Simulation summary

| Formula | Case | Functional | Remark | Result |
|---|---|---|---|---|
| non-crystalline In-Ga oxide of metal composition In:Ga = 2:1 | O atom (bonded to 4 In; 3.87 Å from the defect) at interstitial H (charge -1; as a hydroxyl; nearest metals In at 2.8 Å, In at 2.8 Å, In at 3.0 Å, In at 3.0 Å and In at 3.2 Å) | r2SCAN | not checked against measurements; a learned potential made the glass; metals trap two of the electrons, and in HSE06 such forms are almost never as stable as charge +1; includes a lasting rearrangement of the glass; without the cell's charged background, about 0.2 eV higher per unit of positive charge; with the core hole its sign may differ | initial-state O 1s core-level binding energy shift relative to the O average in the defect-free film -0.02 eV; O 1s binding energy shift without final-state effects, relative to the same atom in the absence of the defect -0.18 eV |
| an extra Au atom in fluorosilicate glass (SiOF) with 7% F | charge +3, Fermi level at mid-gap, mean over cells' lowest sites | HSE06 on r²SCAN geometries | not checked against measurements; the glass is a bond-switching model; charge or spin leaves the guest in some cells; an electronic state is unsure; this method may prefer other sites | solution energy relative to a free Au atom 9.04 eV |
| the reaction AlH(CH3)2* → Al(CH3)2* + H* on Al/Sc-terminated Al3Sc(111) precovered with 2.5 Me-amd per nm² | 2.03 nm² cell, Me-amd: N,N'-dimethylacetamidinate | rev-vdW-DF2 | this method missed its lab check on clean surfaces' barriers; the clean surface was searched harder than the layer; the clean surface's cell may differ in width | ΔE_TS relative to the clean surface (gas-phase reference for both) 0.05 eV |
| surface step CHCHCCHCCHCH* → CHCHCCHC* + C2H2* on aluminum/copper-terminated η2-CuAl(001), cell axes b < c < a | - | rev-vdW-DF2 | this method missed its lab check | activation barrier relative to the adsorbed reactant 2.17 eV |